First-principles data

Compound; Symmetry; System; Method; Result
MgTi₃C₂N₂; P3̄m1; -; DFT (r2SCAN); "density 4.59 g/cm^3; ΔE vs. competing phases 20 meV/atom; cohesive energy of the solid 6.33 eV atom⁻¹; density of states at the Fermi level 0.07 per eV per atom"
RbMo₂O₄; P1̄; -; DFT (r2SCAN); formation energy from the elements -2.1 eV atom⁻¹
BiVMoO₇ (001) surface; P2₁; -; r2SCAN+rVV10; "ionisation energy I at the semilocal level 8.61 eV; electron affinity (semilocal DFT) 7.03 eV"
Nb₂GaGe₂Si; Pmma; -; DFT (r2SCAN); net magnetization 0.0 μB/atom
Ga₂Ge₂O₇; C2/m; -; DFT (PBEsol); cell volume per atom 11 Å³/atom
Be2SiC2; P42/nmc; (102) surface; DFT (r2SCAN); E_surf 1.6 J m-2
Sc6V24C25; P4/m; -; DFT (r2SCAN); compression modulus 236 GPa
Mn₂FeRh₄Pb (001) surface; Pmmn; -; RPBE; Ead of O using RPBE 0.49 eV
Pt₂Zn; I4/mmm; -; DFT (r2SCAN); compression modulus 222 GPa
TaGeSi; P6122; -; DFT (r2SCAN); "density 10.25 g/cm^3; ΔE vs. competing phases 82 meV/atom; cohesive energy of the solid 5.81 eV atom⁻¹; density of states at the Fermi level 0.42 per eV per atom"
Ag₃ScSb₂S₆; R3̄; -; HSEsol; calculated energy gap 2.0 eV
CoAlGeO5; P-1; -; hybrid DFT (HSE06); "bulk modulus calculated with the HSE06 hybrid functional 247 GPa; G_HSE06 142 GPa; E (HSE06) 357 GPa"
Ti₂ON (101̄2) surface; P6̄2m; -; the study of adsorption in HSE06 (starting from r2SCAN's structures); HSE06 adsorption energy of H -0.83 eV
PtSbI; Pmmn; -; r2SCAN+D3; "density 8.33 g/cm^3; ΔE vs. competing phases 6 meV/atom; density of states at the Fermi level 0.23 per eV per atom"
GaAlO₃; P2₁/m; -; DFT (r2SCAN); "elastic shear modulus 93 GPa; modulus of elasticity 239 GPa"
Y₄SiTe₃; Cmmm; -; DFT (r2SCAN); "elastic shear modulus 39 GPa; modulus of elasticity 96 GPa"